organosilicate glass (SiCOH) with one methyl group to each Si (modelled as Si22C22O33H66), reaction Si-CH3 + HF → Si-F + CH4 of one molecule with one Si-CH3 bond, at one 1.84 Å bond picked as typical, with the attacked Si bonded to 3 O and 1 C, and the leaving C to 3 H and 1 Si at angles of 110°, 111° and 113° to the bond by r2SCAN+rVV10 (remark: this method missed its lab check on reaction energies; the glass is a bond-switching model) -> free energy of reaction (each gas at 1 bar, with the by-product removed to the gas, 25 °C) -1.53 eV, free energy of reaction (each gas at 1 bar, with the by-product removed to the gas, 400 °C) -1.49 eV, free energy of reaction (each gas at 1 bar, with the by-product removed to the gas, 900 °C) -1.40 eV
AlN (amorphous), reaction Al-N + HF → Al-F + H-N of one molecule with one Al-N bond, one scissile bond of 2.04 Å picked for a low-energy TS, attacked Al centre bearing 4 N, departing N bearing 4 Al at 87°, 114° and 116° to the scissile bond by r2SCAN+rVV10 (remark: this method missed its lab check on reaction energies; a learned potential made the glass; the search is unsure in glasses with a metal; the molecule falls apart with no barrier) -> free energy of reaction (each gas at 1 bar, 25 °C) -1.28 eV, free energy of reaction (each gas at 1 bar, 400 °C) -0.68 eV, free energy of reaction (each gas at 1 bar, 900 °C) 0.09 eV
amorphous organosilicate dielectric (SiCOH) averaging 0.33 methyl groups per silicon atom (simulated as Si30C10O55H30), reaction Si-CH3 + H2 → Si-H + CH4 of one molecule with one Si-CH3 bond, for one representative 1.83 Å Si–C bond, attacked Si coordinated by 3 O and 1 C, leaving C by 3 H and 1 Si, at 110°, 111° and 112° to the breaking bond by r2SCAN+rVV10 (remark: this method missed its lab check on reaction energies; the glass is a bond-switching model) -> free energy of reaction (each gas at 1 bar, with the by-product removed to the gas, 25 °C) 0.06 eV, free energy of reaction (each gas at 1 bar, with the by-product removed to the gas, 400 °C) 0.04 eV, free energy of reaction (each gas at 1 bar, with the by-product removed to the gas, 900 °C) 0.06 eV
Si28B6P4O75 model of BPSG with three B and two P for every 14 Si, reaction P=O + H2O → P(OH)-OH of one molecule with one P=O bond, at one 1.45 Å bond picked as typical, with the attacked P bonded to O at 1.45, O at 1.57, O at 1.57 and O at 1.58 Å, and the double bond's O to P at 1.45 Å, the 1st of 2 such by r2SCAN+rVV10 (remark: this method missed its lab check on reaction energies; the glass is a bond-switching model) -> free energy of reaction (each gas at 1 bar, 25 °C) 0.54 eV, free energy of reaction (each gas at 1 bar, 400 °C) 1.19 eV, free energy of reaction (each gas at 1 bar, 900 °C) 2.03 eV
organosilicate glass (SiCOH) with 25% of the bridging O atoms replaced by CH2 (Si32C16O48H32 supercell), reaction Si-C + NH3 → Si-NH2 + H-C of one molecule with one Si-C bond, for one representative 1.87 Å Si–C bond, attacked Si coordinated by 2 O and 2 C, leaving C by 2 H and 2 Si, at 109°, 110° and 111° to the breaking bond by r2SCAN+rVV10 (remark: this method missed its lab check on reaction energies; the glass is a bond-switching model) -> free energy of reaction (each gas at 1 bar, 25 °C) 0.63 eV, free energy of reaction (each gas at 1 bar, 400 °C) 1.20 eV, free energy of reaction (each gas at 1 bar, 900 °C) 1.92 eV
Al2O3 (amorphous), reaction Al-O + HF → Al-F + H-O of one molecule with one Al-O bond, breaking one 1.88 Å bond, chosen for its low saddle-point energy, between an attacked Al with 5 O ligands and a leaving O linking 3 Al at 94° and 131° to the bond by r2SCAN+rVV10 (remark: this method missed its lab check on reaction energies; a learned potential made the glass; other bonds change too; the search is unsure in glasses with a metal) -> free energy of reaction (each gas at 1 bar, 25 °C) -0.50 eV, free energy of reaction (each gas at 1 bar, 400 °C) 0.07 eV, free energy of reaction (each gas at 1 bar, 900 °C) 0.81 eV
amorphous SiCN:H dielectric whose H atomic fraction is 39% (represented by Si36N22C28H54), reaction Si-C + H2 → Si-H + H-C of one molecule with one Si-C bond, for one 1.95 Å Si–C bond selected for low transition-state energy, attacked Si coordinated by 2 N and 2 C, leaving C by 1 H and 3 Si, at 85°, 108° and 122° to the breaking bond by r2SCAN+rVV10 (remark: this method missed its lab check on reaction energies; the glass is a bond-switching model) -> free energy of reaction (each gas at 1 bar, 25 °C) 0.08 eV, free energy of reaction (each gas at 1 bar, 400 °C) 0.59 eV, free energy of reaction (each gas at 1 bar, 900 °C) 1.28 eV
ZrO2 (amorphous), reaction Zr-O + H2O → Zr-OH + H-O of one molecule with one Zr-O bond, one site chosen for a low-lying TS, d(Zr–O) = 1.99 Å, ∠Zr–O–Zr = 119°, 6 O on the attacked Zr, 2 Zr on the leaving O by r2SCAN+rVV10 (remark: this method missed its lab check on reaction energies; a learned potential made the glass; other bonds change too; the search is unsure in glasses with a metal; the attacked bond doesn't fully break) -> free energy of reaction (each gas at 1 bar, 25 °C) -0.05 eV, free energy of reaction (each gas at 1 bar, 400 °C) 0.60 eV, free energy of reaction (each gas at 1 bar, 900 °C) 1.42 eV
amorphous SiBCN with 8 at.% H (Si28B24N54C8H10 model), reaction Si-C + H2 → Si-H + H-C of one molecule with one Si-C bond, for one representative 1.96 Å Si–C bond, attacked Si coordinated by 3 N and 1 C, leaving C by 1 B and 3 Si, at 80°, 108° and 134° to the breaking bond by r2SCAN+rVV10 (remark: this method missed its lab check on reaction energies; the glass is a bond-switching model; other bonds change too; this glass's gap and easiest reactions may be those of defects) -> free energy of reaction (each gas at 1 bar, 25 °C) 1.30 eV, free energy of reaction (each gas at 1 bar, 400 °C) 1.83 eV, free energy of reaction (each gas at 1 bar, 900 °C) 2.55 eV
amorphous SiOCN with 11 at.% H (Si40O40N18C10H14 model), reaction Si-C + H2O → Si-OH + H-C of one molecule with one Si-C bond, for one 1.98 Å Si–C bond selected for low transition-state energy, attacked Si coordinated by 3 O and 1 C, leaving C by 2 H and 2 Si, at 101°, 102° and 140° to the breaking bond by r2SCAN+rVV10 (remark: this method missed its lab check on reaction energies; the glass is a bond-switching model) -> free energy of reaction (each gas at 1 bar, 25 °C) -2.62 eV, free energy of reaction (each gas at 1 bar, 400 °C) -2.07 eV, free energy of reaction (each gas at 1 bar, 900 °C) -1.39 eV
amorphous SiC:H with a hydrogen content of 42 at.% (simulation cell Si40C44H60), reaction Si-CH3 + H2 → Si-H + CH4 of one molecule with one Si-CH3 bond, for cleavage of one typical Si–C bond of length 1.88 Å, Si center bound to 4 C, departing C bound to 3 H and 1 Si, angles at C of 106°, 108° and 120° to the bond by r2SCAN+rVV10 (remark: this method missed its lab check on reaction energies; the glass is a bond-switching model) -> free energy of reaction (each gas at 1 bar, with the by-product removed to the gas, 25 °C) -0.20 eV, free energy of reaction (each gas at 1 bar, with the by-product removed to the gas, 400 °C) -0.26 eV, free energy of reaction (each gas at 1 bar, with the by-product removed to the gas, 900 °C) -0.28 eV
Si2N2O (amorphous), reaction Si-O + HBr → Si-Br + H-O of one molecule with one Si-O bond, one bond chosen as representative, 1.63 Å long, coordination 2 O + 2 N at the attacked Si and 2 Si at the leaving O, angle at that O 135° by r2SCAN+rVV10 (remark: this method missed its lab check on reaction energies; a learned potential made the glass) -> free energy of reaction (each gas at 1 bar, 25 °C) 2.72 eV, free energy of reaction (each gas at 1 bar, 400 °C) 3.33 eV, free energy of reaction (each gas at 1 bar, 900 °C) 4.10 eV